Calculated properties

F₄LiMn (P2/c, No. 13) / r2SCAN+rVV10 / crystallographic density Dx 3.65 g/cm3 / energy above the lowest-energy combination of other phases 14 meV per atom / cohesive energy of the solid 4.44 eV atom⁻¹
O₇Rb₂Sn₄ (P3̄, No. 147) / r²SCAN / V/N 21.6 Å^3/atom